DFT results

formula	symmetry	theory	direct optical absorption onset E$_{onset}$ at 1 μm⁻¹ [eV]	computed E$_{onset}$ − E$_g$ [eV]	direct optical absorption onset E$_{onset}$ at 10 μm⁻¹ [eV]	direct optical absorption coefficient α at λ = 589 nm [per μm]	ideal PCE at 0.5 μm absorber thickness (direct transitions only) [%]
NaScAs$_2$O$_7$	No. 5	r2SCAN shifted to the HSE06 gap	5.96	0.10	6.64	0.00	0.0